Calculated properties

1. tetragonal germanium oxide, (101) facet, 4.8-Å-thick slab: PBEsol electron affinity χ 4.86 eV
2. wurtzite AlP in P63mc, (11-20) surface, 7.7 Å film: PBEsol electron affinity χ 4.08 eV
3. 3R-molybdenum diselenide, nanosheet, 2-layer: vdW-DF-C09 (remark: doubtful) electron affinity χ 4.15 eV
4. RbInBr$_4$ in P2$_1$/c, No. 14, (010) facet, 10.8-Å-thick slab: r2SCAN electron affinity χ 4.22 eV
5. AgSO3F in C2/m, sheet, 1 layer: LDA electron affinity χ 4.93 eV
6. NaLaTe$_2$ in R$\bar{3}$m, No. 166, (10$\bar{1}$0) facet, 4.0-Å-thick slab: HSE06@PBE electron affinity χ 3.09 eV
7. double perovskite strontium magnesium tungstate in I4/m, No. 87, (100) facet, 8.4-Å-thick slab: r2SCAN electron affinity χ 3.39 eV
8. BaHfN$_2$ in R3m, No. 160, (11$\bar{2}$0) facet, 5.5-Å-thick slab: optB88-vdW electron affinity χ 2.14 eV